At the r2SCAN + SOC level, murdochite-type Mg₆MnO₈ shows an anisotropy constant K of -0.019 MJ/m³ and a magneto-crystalline anisotropy energy E_MCA of -0.017 meV per magnetic atom. According to r2SCAN shifted to the HSE06 gap + SOC, Rb₂USi₄O₁₂ [#2] has a refractive index n at 52° from [010] (λ = 589 nm) of 1.59, a refractive index n for 589 nm light polarised at 7° to the c axis of 1.59 and a real part of the refractive index at 589 nm with the electric field 35° off the a axis of 1.64.